Calculated properties

According to DFT (r2SCAN), layered hexagonal (held flat) AlN with Ga on 12.5% of the cation sites and Lu on 12.5% of the cation sites (stress-free, one quasi-random Al36Ga6Lu6N48 cell) (remark: not checked against measurements) has a lattice constant a of 3.377 Å and a lattice constant c of 4.302 Å. At the DFT-PBEsol level, Be/Hf co-substituted AlN in the layered hexagonal phase, kept flat, with cation-site fractions of 25% and 25%, respectively (cell and ions relaxed to zero stress, single Al24Be12Hf12N48 SQS cell) (remark: not checked against measurements) shows a lattice constant a of 3.333 Å and a lattice constant c of 4.350 Å. According to DFT (r2SCAN), zinc blende GaN with Be on 8.33% of the cation sites and Ge on 8.33% of the cation sites (stress-free, one quasi-random Ga40Be4Ge4N48 cell) (remark: not checked against measurements) has a lattice constant a of 4.453 Å. At the DFT-PBEsol level, perovskite SrTiO3 with 2 Na substituting for Sr and 1 O vacancy per 8 formula units (zero-stress geometry in P1, lowest-energy atomic arrangement found, axes chosen so that apc ≤ bpc ≤ cpc) (remark: not checked against measurements; its symmetry isn't settled) shows a lattice constant a of 3.868 Å, a lattice constant b of 3.877 Å, a lattice constant c of 3.897 Å, a volume per formula unit of 58.44 Å³, a mean bond angle at the anions that join octahedra of 170.6 degrees and a largest deviation of a cell angle from 90° of 0.1 degrees. According to DFT (LDA), Be/Ti co-substituted AlN in the layered hexagonal phase, kept flat, with cation-site fractions of 4.17% and 4.17%, respectively (cell and ions relaxed to zero stress, single Al44Be2Ti2N48 SQS cell) (remark: not checked against measurements) has a lattice constant a of 3.268 Å and a lattice constant c of 4.118 Å. At the r2SCAN+rVV10 level, layered hexagonal (held flat) Al0.75Sc0.25N with Mg on 2.08% of the cation sites and Hf on 2.08% of the cation sites (stress-free, one quasi-random Al34Sc12HfMgN48 cell) (remark: not checked against measurements) shows a lattice constant a of 3.407 Å and a lattice constant c of 4.273 Å. At the DFT-PBEsol level, rock salt Zn0.67Mg0.33O with Li on 8.33% of the cation sites and compensating vacancies on 4.17% of the O sites (stress-free, one quasi-random Zn28Mg16Li4O46 cell) (remark: not checked against measurements) shows a lattice constant a of 4.240 Å. According to DFT-PBEsol, the perovskite compound GdScO3 ((110) epitaxial film at a biaxial misfit strain of 0%, P-1 phase, pseudocubic axes chosen so that a ≤ b) (remark: not checked against measurements) has a lattice constant a of 3.937 Å, a lattice constant b of 3.942 Å, a lattice constant c of 3.939 Å, a volume per formula unit of 61.09 Å³, a mean bond angle at the anions that join octahedra of 141.2 degrees and a largest deviation of a cell angle from 90° of 1.5 degrees.